Calculated properties

formula & symmetry & case & theory & remark & result \\
\hline
ordered In$_{0.125}$Al$_{0.875}$N & Cm & Ca dopant on an In site, ordered alloy & HSE06 & a lower state may be missing; not checked against measurements & emission width at 300 K (electron capture at charge 0) 0.61 eV \\
Cu & Fm-3m & interstitial carbon atom paired with a substitutional chlorine atom on the copper site, separated by 3.93 Å, 1 host atom adjacent to both, 6 Cu around C, 108-site supercell & r2SCAN & - & change in the relaxation volume on pairing 0.2 Å³; largest displacement of a host atom 0.17 Å; Bader charge of C -0.93 e; shortest C-Cu distance 1.89 Å; Bader charge of Cl -0.61 e; shortest Cl-Cu distance 2.48 Å \\